formula; space group; case; theory; magnetic moment [μB per atom]; experimental value
MgMn2Se3; Cmcm; -; mBJ; 0.0; -
iron (Fe); I4/mmm; +0.8% uniaxial strain along [100]; PBEsol; 0.0; Fe (bct, I4/mmm): saturation moment per atom = 2.2 μB (40 K, 0.8 nm film on MgO(001), Au capped, polarised neutron reflection)
Mn4GaAlB4; C2/m; +1% biaxial strain in the (010) plane; PBE; 0.2; -
ReAg2Cl6; R-3; -2.4% biaxial strain in the (0001) plane, other dimensions held; HSE06@PBE; 0.3; -